DFT results

M-phase (P21/c) HfO2 (111) film with 5 layers of metal ions and vacuum on both sides, zero adsorbate coverage by r²SCAN+rVV10 (remark: not checked against measurements) → surface energy per unit area (mean of both faces) 1.73 J/m^2, energy above the bulk monoclinic (P21/c) polymorph 524.6 meV per cation, absolute vacuum-level difference between the two surfaces 0.00 eV